(0001) Zr₁₂Cu₅N₁₈ surface in P6̄2m / GGA-PBEsol / work function 5.42 eV
Zn₃Ni₂ in I4/mmm / r²SCAN / bulk modulus 141 GPa
SnCuSc in F4̄3m / r²SCAN / formation energy -0.60 eV/atom
Al₃Fe₃Si₂ in P1̄ / r²SCAN / volume 12.4 Å³/atom
MoC in I4₁md / r²SCAN / density 8.67 g/cm³ / energy above competing phases 22 meV/atom / cohesive energy 6.76 eV/atom / states at Fermi level 0.14 per eV per atom [experiment: MoC (hcp): density 8.58 g/cm³]
Al₂MgSe₄ in R3̄m / r2SCAN+rVV10 / barrier to sliding 1.36 meV/Å² / barrier to sliding, at the harder gap if there are two 1.36 meV/Å²
TbK₃Br₆ in P2₁/c / r2SCAN+rVV10 / bulk modulus 16 GPa
Sc₆HfC₂N₁₀ in C2/m / r²SCAN / formation energy -1.57 eV/atom
Cd₂TeSe in P3m1 / HSE / calculated band gap 1.07 eV
(0001) InNb₂C MAX phase surface in P6₃/mmc / r²SCAN (remark: on the Nb side of (0001), next to Nb) / energy of H2O's fragments side by side in r2SCAN -2.70 eV
(210) MnTiSi₂ surface in Pbam / r²SCAN / surface energy 2.04 J/m2
(001) Rh₂ScSi₂ surface in I4/mmm / r²SCAN / adsorption energy of whole H2 in r2SCAN -0.18 eV